DFT results

[rev-vdW-DF2] inward S diffusion at Ru(10-10), 1.4 S atoms/nm², from its most stable site on the surface to that 2.15 to 4.3 Å deep (remark: not checked against measurements; rough, as the saddle is mainly a motion of other atoms; the saddle leads to a state with a displaced host atom): ΔE_ZPE (transition state minus initial state) = 0.01 eV, pre-exponential factor at 300 °C = 1.9e+12 s⁻¹